According to ωB97M-V/SMD//B3LYP-D4, the Si(NH2)-NH + HF reaction (aq, Si–N cleavage, corner site of the Si4(NH)6 cage model of silicon nitride, other corners bearing H) (3 further explicit waters, etchant at 1 mol/L, direct path with no adduct) (remark: this method missed its lab check) has a Gibbs energy of the reactant complex relative to the separated reactants (25 °C) of 5.0 kJ/mol, a Gibbs energy of the transition state relative to the separated reactants (Si-F forms and Si-N breaks, 25 °C) of 9.5 kJ/mol and a Gibbs energy of the product complex relative to the separated reactants (25 °C) of -106.6 kJ/mol.
According to PBE0-D3(BJ)//ωB97X-D3(BJ), the gas-phase dissociative ionization e⁻ + SnH3(NMe2) → SnH3⁺ + NMe2 + 2 e⁻ (remark: not checked against measurements) has a thermochemical threshold energy at 0 K of 10.03 eV.
According to r²SCAN+rVV10, a freestanding ZrO2 membrane with (100) faces and 4 cation layers, derived from the tetragonal P42/nmc polymorph (indexed on a 3.6 × 3.6 × 5.2 Å cell, bare) (remark: not checked against measurements; the film left that phase as it relaxed, and what it became depends on the search) has a mean bond length in cation layer 1 (counted from the surface, mean of both faces) of 2.113 Å and a mean bond length in cation layer 2 (counted from the surface, mean of both faces) of 2.134 Å.
At the rev-vdW-DF2//PBE0-D3(BJ) level, the gas-phase reaction MoBr4 → MoBr3 + Br (remark: not checked against measurements) shows a reaction enthalpy at 298 K of 308.9 kJ/mol.
At the r2SCAN level, Si-site Ni at the Si-core 90° partial (Shockley type, basal plane) in silicon carbide (space group P63mc, no. 186) (4H polytype, Burgers vector 1/3⟨1-100⟩, line along ⟨11-20⟩, glide plane (0001), core structure: glide set, with the double-period reconstruction, one defect per 12.3 Å of line) shows a distance from Ni to its nearest atom (at the core, charge -1) of 1.88 Å, a Löwdin charge of Ni (at the core, charge -1) of 0.83 e, a Hirshfeld moment of Ni (at the core, charge -1) of 0.66 μB, a distance of its best site from the core's centre (charge -1) of 0.6 Å and an excess Voronoi volume of its best site in the clean core (charge -1) of 11.0 %.
At the r²SCAN + Boltzmann transport level, CaCo2Si2 (space group I4/mmm) (remark: this method missed its lab check) shows an electron mean free path at 295 K, as ρλ over the phonon-limited resistivity (along a) of 13.6 nm, an electron mean free path at 295 K, as ρλ over the phonon-limited resistivity (along c) of 15.4 nm, a current-weighted electron mean free path at 295 K (along a) of 14.4 nm and a current-weighted electron mean free path at 295 K (along c) of 16.0 nm.
At the r²SCAN-D4//ωB97X-D3(BJ) level, electron-impact production of S⁺ from gaseous MoS with neutral Mo and 2 free electrons in the final state (remark: not checked against measurements) shows a thermochemical threshold energy at 0 K of 14.20 eV.
According to r²SCAN ΔSCF on r²SCAN+rVV10 geometries, a surface Mg atom (bonded to 5 O, and to Cl of the adsorbate; 0.1 Å above the adsorbate-free surface's top heavy atom) beside intact adsorbed MoO2Cl2 on clean MgO(100) (coverage 0.71 per nm²) (remark: its lab check passed, but had no case like this; a bond of the surface opens) has a core-level Mg 2p3/2 binding-energy shift (relative to the substrate's own line) of 0.69 eV, an initial-state part of the Mg 2p3/2 shift (relative to the substrate's own line) of 0.57 eV and a final-state (screening) part of the Mg 2p3/2 shift (relative to the substrate's own line) of 0.12 eV.
At the PBE0-D4//rev-vdW-DF2 level, the sublimation Y2(C5H4Me)4(OiPr)2(s) → Y2(C5H4Me)4(OiPr)2(g) (molecular crystal, space group P21/c, 2 formula units per primitive cell) (remark: the same calculation in rev-vdW-DF2 missed its lab check on differences between like compounds) shows a static sublimation energy (no vibrations) of 147.9 kJ/mol, a sublimation enthalpy at 298 K (estimated as the static energy minus 2RT) of 142.9 kJ/mol and a D4 dispersion part of the static sublimation energy of 151.2 kJ/mol.
At the LC-ωPBE-D3(BJ)/SMD//B3LYP-D4 level, the cleavage of the In–N bond by HCl in water for the InCl2(H2O)-NH2 cluster model of InN (3 further explicit waters, etchant at 1 mol/L, its parts already together, a path on which the metal first binds the new group) (remark: this method missed its lab check; the change with temperature is unreliable; the metal has fewer neighbors than in many solids, so may react far more easily than its film; the metal may hold too few waters; ωB97M-V's barriers on metals are below measured ones) shows a log10 of the Eyring rate per bond in s⁻¹ (80 °C, 1 mol/L of preassociated etchant) of 5.3.
At the LAK ΔSCF on r²SCAN geometries level, an In atom (with a share of the trapped electrons; neighbours O at 2.16, 2.30, 2.33 and 2.42 Å; nearest metal Zn at 2.66 Å; 3.46 Å from the defect) at interstitial H (charge -1; as a hydroxyl; nearest metals Zn at 2.3 Å, Zn at 2.6 Å, Zn at 2.6 Å, In at 2.7 Å and Zn at 2.9 Å) in a-InGaZnO4 cooled at a rate of 3 × 10¹² K/s (remark: not checked against measurements; a learned potential made the glass; metals trap two of the electrons, and in HSE06 such forms are almost never as stable as charge +1; includes a lasting rearrangement of the glass; without the cell's charged background, about 0.2 eV higher per unit of positive charge) shows a core-level In 3d binding-energy shift (relative to its element's mean in the defect-free film) of -0.06 eV.
According to r2SCAN, an O atom (bonded to 3 In; 3.10 Å from the defect) at interstitial H (charge +1; as a hydroxyl; nearest metals Ga at 2.3 Å, Ga at 2.4 Å, Ga at 2.6 Å, Zn at 2.7 Å and In at 2.7 Å) in amorphous In-Ga-Zn-O (In:Ga:Zn = 2:2:1) (remark: not checked against measurements; a learned potential made the glass; without the cell's charged background, about 0.2 eV higher per unit of positive charge; with the core hole its sign may differ) has an initial-state O 1s binding-energy shift (relative to its element's mean in the defect-free film) of 0.11 eV and an initial-state O 1s binding-energy shift (relative to the same atom without the defect) of 0.01 eV.
According to optB88-vdW//rev-vdW-DF2, the dissociation of adsorbed Ru(acac)3 into adsorbed Ru(CH3C(O)CHC(CH2)O)(acac)2 and adsorbed H on Ru(0001) (acac: acetylacetonate) (remark: the same calculation in rev-vdW-DF2 missed its lab check; an adsorbed state has a lower form, perhaps behind a barrier) has an activation barrier from the adsorbed reactant of 0.19 eV.
At the r²SCAN + a Boltzmann size-effect model level, L12 NbRu3 (space group Pm-3m) (averaged over orientations, single crystal with fully diffuse surfaces) (remark: not checked against measurements; its bulk resistivity comes from a calculation that missed its lab check) shows a square-wire resistivity at 295 K (5 nm wide) of 23.1 μΩ cm, a square-wire resistivity at 295 K (10 nm wide) of 17.9 μΩ cm, a square-wire resistivity at 295 K (20 nm wide) of 15.3 μΩ cm and a square-wire resistivity at 295 K (50 nm wide) of 13.8 μΩ cm.
According to HSE06, an O vacancy with added N near the interface of amorphous HfO2 on amorphous InGa3Zn2O8 (6.3 Å into the amorphous InGa3Zn2O8 from interface 1) (remark: one site in one model; a nearby site is lower; a lower state of another sort isn't counted; a lower structure may be missing; not checked against measurements) has a passivation reaction energy (negative if exothermic) exchanging atoms with N2 molecules (Fermi level at mid-gap of amorphous InGa3Zn2O8) of 1.86 eV and a passivation reaction energy (negative if exothermic) from NH3, releasing 3/2 H2 (Fermi level at mid-gap of amorphous InGa3Zn2O8) of 2.97 eV.
At the optB88-vdW//rev-vdW-DF2 level, the reaction AlH(N(CH3)3)* → Al(N(CH3)3)* + H* on Al-terminated γ-TiAl(110) (remark: the same calculation in rev-vdW-DF2 missed its lab check) shows an activation barrier from the adsorbed reactant of 0.24 eV.
At the optB86b-vdW level, the PtS2/PtS2 bilayer in AbC CbA registry with the top layer rotated in plane by 180° (under a vertical pressure of 2 GPa, sites lettered from the bottom, anions in capitals) (remark: not checked against measurements; sensitive to the choice of valence shells) shows an energy (enthalpy) relative to AbC AcB stacking of 217.73 meV per unit cell and an interlayer spacing between the facing atomic planes of 3.379 Å.
According to a collision-limit estimate on r²SCAN-D4//PBE0-D3(BJ) with Lindemann falloff, the gas-phase reaction MoCp2Cl2 → MoCp2Cl + Cl (remark: not checked against measurements) has a log10 of an upper bound on the rate constant in s⁻¹ (300 °C, in 100 Pa of N2) of -8.9.
At the r²SCAN-D4//ωB97X-D3(BJ) level, the gas-phase dissociative electron attachment e⁻ + BH(NEtMe) → BH + NEtMe⁻ (remark: not checked against measurements) shows a thermochemical threshold energy at 0 K of 4.41 eV.
According to r²SCAN-D4//ωB97X-D3(BJ), gaseous InMeI2 (name: diiodo(methyl)indium) (remark: not checked against measurements) has a vertical ionization energy of 8.85 eV, an adiabatic ionization energy of 8.67 eV and an adiabatic electron affinity of 1.84 eV.
At the transition-state theory on r²SCAN+rVV10 level, the reaction Mo(MeCp)(CO)2(NO) → Mo(MeCp)(CO)(NO)* + CO (Mo(MeCp)(CO)2(NO) = dicarbonyl(methylcyclopentadienyl)(nitrosyl)molybdenum) at a full inhibitor layer of aniline (bound by aniline + OH* → C6H6N* + H2O; 4.5 per nm²) on amorphous Al2O3 with 7.2 OH per nm² (1.11 nm² cell, gas at 10 Pa) (remark: not checked against measurements; a structure isn't fully relaxed; a surface atom is drawn up, over an unknown barrier; from a constrained structure, not a true saddle; one patch of a glass that a learned potential made; the slab has a lower form; with estimated vibrations) shows a log10 of the prefactor of the reaction from the adsorbed state in s⁻¹ (250 °C) of 11.3 and a log10 of the rate constant of the reaction from the adsorbed state in s⁻¹ (250 °C) of -48.3.
At the HSE06 on r²SCAN+rVV10 geometries level, layered hexagonal (held flat) Al0.67Sc0.33N with Ga on 25% of the cation sites (stress-free, one quasi-random Al20Sc16Ga12N48 cell) (remark: not checked against measurements) shows a highest filled level relative to the wurtzite phase's (aligned at the anions) of 1.17 eV and a lowest empty level relative to the wurtzite phase's (aligned at the anions) of -0.42 eV.
At the transition-state theory on ωB97M-V//r²SCAN+rVV10 level, the reaction O-H* + Ru(EtCp)2 → O-Ru(EtCp)* + EtCpH (Ru(EtCp)2 = bis(ethylcyclopentadienyl)ruthenium) at a full inhibitor layer of butanoic acid (bound by nPrCOOH + OH* → C4H7O2* + H2O; 3.4 per nm²), less one molecule per cell, on amorphous SiO2 with 4.1 OH per 100 Å² of surface (1.45 nm² cell, gas at 10 Pa) (remark: not checked against measurements; an unconfirmed saddle; one patch of a glass that a learned potential made; the separated products may be too high; the slab has a lower form; with estimated vibrations) shows a log10 of the net rate per site in s⁻¹, ignoring competing reactions (150 °C) of -20.2, a log10 of the net rate per site in s⁻¹, ignoring competing reactions (250 °C) of -17.0 and a log10 of the net rate per site in s⁻¹, ignoring competing reactions (350 °C) of -14.7.
At the DLPNO-CCSD(T)/CBS//B3LYP-D4 plus ωB97M-V/SMD solvation level, the aqueous cleavage of the Si-H bond of SiH3-H by HF2⁻ (3 further explicit waters, etchant at 1 mol/L, associative path) (remark: this method missed its lab check) shows a Gibbs energy barrier at 25 °C (largest rise from the reactants or any minimum reached first) of 76.8 kJ/mol and a log10 of the Eyring rate per bond in s⁻¹ (25 °C, 1 mol/L of etchant) of -0.7.